First-principles data

Cs2KRbS6 (Cm, No. 8) by DFT (PBEsol) -> bulk modulus B0 16 GPa
PtCoO2 delafossite, (11-20) face, 5.7 Å thin film by WC -> DOS near EF (about ±0.2 eV) 0.633 states/eV per atom